{"compound": "Ru_Co at the Σ3 (112)[1-10] STGB in fluorite-structured CoSi2", "system": "substituting for Co 1.2 Å from the boundary plane, one solute atom per 1.04 nm²", "method": "r²SCAN", "remark": "not checked against measurements", "ΔE_seg from a substitutional site in bulk CoSi2 (negative = attractive) [eV]": -0.62}
{"compound": "Ag substituting for Co at the coincidence interface of Si-terminated CoSi2(111) with Ta-terminated WC-type TaN(0001)", "system": "substituting on the most compressed Co site, one solute atom per 0.86 nm², matched at 7:12 surface cells, rotated by 10.9°, TaN strained by -2.2% and -2.2%", "method": "r²SCAN", "remark": "not checked against measurements; an idealized interface, with no sites tried inside the TaN; the solute relaxes over 1 Å off that site", "ΔE_seg from a substitutional site in bulk CoSi2 (negative = attractive) [eV]": 0.68}
{"compound": "Mg substituting for Si at the coincidence CoSi2–bilayer graphene interface (Si-terminated CoSi2(111))", "system": "one solute atom per 1.10 nm², matched at 3:7 surface cells, rotated by 10.9°, graphene strained by 0.1% and 0.1%", "method": "r²SCAN+rVV10", "remark": "not checked against measurements; an idealized interface, with no sites tried inside the graphene", "lowest segregation energy, referenced to a substitutional site in bulk CoSi2 (negative values favour segregation) [eV]": -1.33}
{"compound": "Cu substituting for Si at the coincidence interface of Si-terminated CoSi2(111) with Ru(0001)", "system": "substituting on the most compressed Si site, one solute atom per 0.86 nm², matched at 7:13 surface cells, rotated by 5.2°, Ru strained by 2% and 2%", "method": "r²SCAN", "remark": "not checked against measurements; an idealized interface, with no sites tried inside the Ru", "ΔE_seg from a substitutional site in bulk CoSi2 (negative = attractive) [eV]": 0.11}